Crystal & Space group & Case & Functional & Remark & Formation energy ΔE$_{f}$ with the Fermi level at the center of the bandgap [eV] & Most stable charge state with the Fermi level at midgap [e] \\
\hline
MgZn$_{3}$Se$_{4}$ & P-43m & Sn$_{\mathrm{Zn}}$ center, chemically ordered alloy, elemental reservoirs (Δμ$_{i}$ = 0 for all species) & rev-vdW-DF2 with HSE06 band edges & not checked against measurements & 1.66 & 1 \\